DFT (PBEsol) run on Co at the Σ13 (510)[001] symmetric tilt grain boundary in fcc Cu, one solute atom per 0.98 nm² (remark: only its sign in r2SCAN was checked against measurements) finished: Rice-Wang change in work of separation per solute atom, solute at its most stable site on either fracture surface (negative if embrittling) = -0.24 eV
RPBE run on Ag at the bcc Mo Σ17 (530)[001] symmetric tilt grain boundary, one solute atom per 0.87 nm² (remark: only its sign in r2SCAN was checked against measurements) finished: Rice-Wang change in work of separation per solute atom, solute at its most stable site on either fracture surface (negative if embrittling) = -1.78 eV
DFT (r2SCAN) run on Cl at the Σ7 (21-30)[0001] symmetric tilt grain boundary in hcp Ru, one solute atom per 0.61 nm² (remark: only its sign was checked against measurements; the host has moments that may be an artifact) finished: Rice-Wang change in work of separation per solute atom, solute at its most stable site on either fracture surface (negative if embrittling) = -4.55 eV, segregation-induced change in ideal work of fracture per unit area, solute at its most stable site on either fracture surface = -1.20 J/m^2